| Compound | Symmetry | Theory | Result |
|---|---|---|---|
| SnZr2Se3Te2S | Cm | r²SCAN+D3(BJ) | average DOS within approximately ±0.2 eV of the Fermi level 0.214 states/eV per atom |
| CuTiO3 | Pnma, #62 | GGA-PBEsol | average volume per atom 9.7 Å^3/atom |